Calculated properties

Within r2SCAN on HSE06 geometries, substitutional Ge neighboring the vacancy in diamond cubic Si (space group Fd-3m, no. 227) (charge -1, spin 3/2, about C3v symmetry, nucleus: Si with 4 Si at 2.36 to 2.37 Å, 2.36 Å from the atom with the most spin, mean of 6 alike) (remark: the ground state is unsure; the isotropic part lacks core polarization) is found to have an isotropic ²⁹Si hyperfine coupling a of -4.29 MHz and an axial ²⁹Si hyperfine coupling b (A∥ = a + 2b) of -1.25 MHz.
Within DD-PBE0 on HSE06 geometries, P on Si's site next to a vacancy of Si in 4H-SiC (space group P63mc) (4H polytype, charge -1, spin 1, on the hexagonal site of Si and the quasi-cubic site of Si, about Cs symmetry, nucleus: Si with 4 C at 1.82 to 1.92 Å, 3.68 Å from the atom with the most spin) (remark: the isotropic part lacks core polarization) is found to have an isotropic ²⁹Si hyperfine coupling a of 9.92 MHz and an axial ²⁹Si hyperfine coupling b (A∥ = a + 2b) of 0.06 MHz.
Within DD-PBE0 on HSE06 geometries, a C dopant on a N site neighboring the N vacancy in beta-Si3N4 (space group P6_3/m, no. 176) (charge -1, spin 1/2, on the N site with 3 Si at a mean 1.73 Å and the N site with 3 Si at a mean 1.74 Å, about Cs symmetry, nucleus: Si with 2 N at 1.77 Å and 1 C at 1.78 Å, 3.0 Å from the atom with the most spin) (remark: the isotropic part lacks core polarization) is found to have an isotropic ²⁹Si hyperfine coupling a of -256 MHz and an axial ²⁹Si hyperfine coupling b (A∥ = a + 2b) of -13.9 MHz.